First-principles data

Crystal; Symmetry; Case; Theory; Remark; Result
4H-carborundum; P63mc, No. 186; H–Cl complex (H_i–Cl_C), 4H polytype, charge -1, spin 1/2, on the hexagonal site of C, about C1 symmetry, nucleus: C with 4 Si at 1.88 to 1.91 Å, 4.4 Å from the atom with the most spin; r2SCAN on HSE06 geometries; -; net spin within the atom's Voronoi cell 0.017 electrons
aqueous [RuF(OH)5]²⁻; -; octahedral, triplet; B3LYP-D4/C-PCM with no outer waters; a species may have a lower form; maximum harmonic frequency ω_max 3775 cm⁻¹
beta-Ga2O3; C2/m; W on Ga's site, on the Ga site with 6 O neighbours at a mean 2.00 Å, net spin 0 μB at charge +3 and 1 μB at charge +2; DFT-r2SCAN; "from an extrapolated curve; such barriers missed their lab check, and real ones can be far lower"; classical barrier to electron trapping by the defect in charge state +3, from configuration-coordinate curves 0.14 eV
F-covered amorphous HfO2 (6.7 F atoms/nm²); -; reaction Hf* + 4 F* + 4 Hhfac(g) → Hf vacancy + Hf(hfac)4(g) + 4 HF(g) at a top Hf atom (originally bonded to 5 F and 1 O), cell area 1.19 nm²; HSE06-D3(BJ)//r2SCAN+rVV10; "r2SCAN+rVV10 missed its lab check on which materials etch; one patch of a glass that a learned potential made; the surface is metastable, as it has a lower form"; overall reaction energy, normalised to the number of atoms removed 3.45 eV
2H-WS2; P63/mmc; As on W's site; DFT-HSE06; -; "nearest-neighbour distance dNN of As (neighbour: S), charge 0 2.38 Å; off-center displacement of As (charge state 0) 0.39 Å; nearest-neighbour distance dNN of As (neighbour: S), charge -1 2.37 Å; off-center displacement of As (charge state -1) 0.39 Å"
SiHCl3 adsorbed at the bare (101) facet of anatase-phase TiO2; -; coverage 0.86 per nm², reacted: split into SiHCl2 (on O and Ti) and Cl (on Ti), 1 Si-Cl bond opened; r2SCAN+rVV10; "not checked against measurements; other products may be lower"; adsorption energy of the reacted state relative to the gas-phase molecule (negative if exothermic) -1.78 eV
dangling bond of N3≡Ga• type near the Si3N4 interface with both polar faces of GaN; -; Si3N4 on Ga-face GaN(0001), 0.6 Å into GaN from interface 1, Fermi energy at the GaN valence band edge, with respect to H2 molecules; HISS; "one site in one model; not checked against measurements"; "E^f (q = +1), H-passivated site as reference -1.81 eV; E^f (q = 0), H-passivated site as reference 1.31 eV"
bixbyite-type In2O3(111) with 10.1 HF per nm² adsorbed on the clean surface; -; cell area 1.78 nm²; r2SCAN+rVV10; a rebuilt layer, which a real surface needn't reach; "mean Bader charge before the modification, lifted surface O bonded to 2 H of the added atoms -1.26 e; average Bader atomic charge after the modification, for lifted surface O bonded to 2 of the added H -1.24 e; initial mean length of the O–In back bonds that survive modification, for surface O that ends up lifted and bonded to 2 added H 2.135 Å; average length of the remaining back bonds to In on the modified surface, for lifted surface O binding 2 added H 2.183 Å"
aqueous equilibrium [Hf(OH)2(H2O)6]²⁺ + HSO4⁻ + H⁺ ⇌ [Hf(SO4)(H2O)7]²⁺ + H2O; -; ligand, in any protonation state: sulfate; DLPNO-CCSD(T)/CBS//B3LYP-D4 plus ωB97M-V/SMD solvation with no outer waters and a literature proton hydration energy; not checked against measurements, and ωB97M-V/SMD's mean absolute error on binding constants is 8.1 log units; base-10 logarithm of the equilibrium constant at 25 °C 4.4
dissociative electron attachment to gas-phase MoOS2 yielding MoS2⁻ + O; -; -; CCSD(T)//ωB97X-D3(BJ); "not checked against measurements; a large triples correction"; thermochemical threshold Eth(0 K) 3.42 eV
gas-phase reaction La(NiPr2)3 → La(NiPr2)2 + NiPr2; -; -; PBE0-D3(BJ); not checked against measurements; "BDE at 298 K 339.4 kJ/mol; ΔS of reaction at T = 298 K and p = 1 bar 198 J/(mol K)"
amorphous InGaZnO4 of low density (5.53 g/cm³); -; O atom (bonded to 1 In and 2 Ga at 1.82 to 2.10 Å), defect-free, quenched sample 8; DFT-r2SCAN; "such values missed their lab check; a learned potential made the glass"; "¹⁷O quadrupole coupling constant (C_Q) 5.53 MHz; ηQ 0.46"
the reaction Cu(acac)2* → Cu(acac)* + acac* on Al-terminated θ-CuAl2(001) precovered with 10.9 O per nm²; -; 1.83 nm² cell, acac: acetylacetonate; optB88-vdW//rev-vdW-DF2; "the same calculation in rev-vdW-DF2 missed its lab check on clean surfaces' barriers; the layer has a lower arrangement that the search missed; the surface itself rearranges; counts from the reactant's rearranged layer; the top may be too high, as its layer is in a higher form than the reactant's; only an estimate, as no saddle converged; it binds differently on the clean surface; the clean surface's cell may differ in width; the clean surface's value is doubtful; further bonds break past the saddle; the top lies below the separated reactants or products"; difference in gas-referenced transition-state energy between the covered and clean surfaces (covered − clean) -0.24 eV
clean (110) surface of molybdenum; -; "surface Mo atom (bonded to 10 Mo, and to Cl of the adsorbate; 0.1 Å above the adsorbate-free surface's top heavy atom; one of 2 alike) beside intact adsorbed Si(nPr)Cl3, coverage = 0.89/nm2"; RPBE ΔSCF on r2SCAN+rVV10 geometries; "its lab check passed, but had no case like this; at best metastable, as a reacted form is lower"; "Mo 3d5/2 binding energy (referenced to the Fermi level, calibrated to one measured line) 227.72 eV; Mo 3d5/2 core-level shift with respect to the substrate line -0.18 eV"
surface-hydroxylated m-ZrO2(001) (7.5 OH_br/nm²); -; "Hf atom (in Cl3Hf; bonded to 3 Cl, and to 3 O of the surface) of the adsorbed product of the step O-H* + HfCl4 → O-HfCl3* + HCl, coverage = 0.93/nm2"; r2SCAN on r2SCAN+rVV10 geometries; the product may have lower forms; "ground-state QTAIM charge of Hf 2.52 e; Bader charge of Hf with the core hole (hole charge included) 2.59 e; gain in QTAIM electron population of the adsorbate due to the core hole (exaggerates the charge transfer) 0.40"
zircon (ZrSiO4); -; B_i migration, path: the lowest for long-range travel along one line, charge +3; DFT-r2SCAN; not checked against measurements; "Em 0.53 eV; migration volume (positive if pressure raises the barrier) 1.8 Å^3; biaxial strain sensitivity of the activation energy for migration, (001) plane, tension positive -56 meV/%; min. dE_m/dε over orientations (uniaxial stress ∥ [100], tensile ε > 0) -36 meV/%; maximum strain derivative of the migration barrier over orientations, uniaxial stress along [100] (tensile strain positive) -18 meV/%"
C2H5 adsorbed on Al-terminated γ-TiAl(110); -; -; rev-vdW-DF2; -; "shortest C-Al distance (adsorbate C, surface Al) 2.01 Å; carbon–hydrogen bond length in the adsorbate 1.10 Å; internal C-C bond length of the adsorbate 1.53 Å"
Ag substituting for Ru at the Σ5 (310)[001] symmetric tilt grain boundary in RuAl with the CsCl structure; -; X_Ru substitutional at the GB, distance to GB plane 1.7 Å, one X atom per 0.84 nm²; DFT-r2SCAN; not checked against measurements; ΔE_seg from a substitutional site in bulk RuAl (negative = attractive) 0.88 eV
t-phase HfO2 (space group P42/nmc) with 6.25 cation% Ce; -; film constrained in plane to the (111) net of the polar phase, biaxially strained by 0%, own lowest-energy orientation, alloy modeled by one Hf30Ce2O64 SQS; DFT-PBEsol; not checked against measurements; "shortest pseudocubic lattice parameter 5.065 Å; intermediate pseudocubic lattice constant 5.071 Å; longest pseudocubic axis 5.191 Å"
C-doped Si3Ge (P-4m2, 0.694% of Si sites substituted, 2.5×10²⁰ cm⁻³); -; ordered alloy, periodic array of neutral dopants, site beside 4 Si, at the undoped r2SCAN lattice, site symmetry -42m, no spin-orbit coupling; DFT-r2SCAN; "not checked against measurements; another form is close in energy, and other methods may prefer it"; host-band free-carrier count per dopant 0.00
monoclinic ordered Sc0.125Al0.875N; Cm, No. 8; W on the Sc site, ordered phase of the alloy; r2SCAN with HSE06 band edges; -; "maximum stable charge state 3 e; minimum stable charge q_min -2 e"
amorphous SiN:H network in which H makes up 20% of the atoms (Si44N62H26 cell); -; reaction Si-N + H2O → Si-OH + H-N of one molecule with one Si-N bond, one scissile bond of 1.74 Å picked for a low-energy TS, attacked Si centre bearing 4 N, departing N bearing 1 H and 2 Si at 115° and 124° to the scissile bond; r2SCAN+rVV10; the glass is a bond-switching model; "calculated zone-center band gap of the bare supercell before adding the molecule 4.42 eV; calculated HOMO–LUMO gap of the reactant-complex cell at Γ 4.13 eV"
scandium and vanadium co-doped ZrO2, monoclinic P21/c polymorph, 9.38% and 9.38% of cation sites respectively; -; 0 GPa, Zr26Sc3V3O64 quasirandom supercell, single configuration; r2SCAN+rVV10; not checked against measurements; "polycrystalline bulk modulus in the Hill approximation 187 GPa; polycrystalline shear modulus in the Hill approximation 79 GPa"
orthorhombic TiSi (titanium monosilicide); Pnma, No. 62; suspended 0.42 nm diameter [100]-oriented nanowire, 6-atom Ti3Si3 repeat unit; DFT-r2SCAN; "not checked against measurements; partly reconstructed from the ideal cut; magnetic here, unlike the bulk, perhaps spuriously"; "per-atom excess energy E_exc vs. bulk (0 K) 2.083 eV per atom; excess energy per unit nominal surface area at 0 K 2.35 J/m2"